Computed values

Crystal  Symmetry  Case  Theory  Result
InAl3B2As6  P3m1  on the lattice of InAl3B2P6  HSE06  theoretical bandgap energy 0.00 eV
HfZr2S5Se  P3m1, #156  -  HSE06+D3(BJ)  theoretical minimum direct band gap 1.903 eV